HfSn3O8 (P2); r2SCAN; unit-cell parameter a: 4.800 Å; b-axis length: 5.733 Å; cell length c: 5.224 Å